1. double perovskite Sr2YbSbO6: r²SCAN shifted to the HSE06 gap n (λ = 589 nm, E at 24° to c) 1.77, nb(589 nm) 1.77, refractive index at 589 nm for light polarized at 11° to a 1.78
2. Ag2P2O5F2 (C2/c): r²SCAN+rVV10 energy separation ΔE to the next valence band 0.00 eV
3. CuMgO2 (I41/amd): r2SCAN E_above_hull 56 meV/atom, atomization energy per atom 4.64 eV per atom, ρ_calc 5.12 g/cm³
4. Na2TeO3 (sodium tellurate(IV)) (P21/c): r2SCAN energy separation ΔE to the next valence band 0.17 eV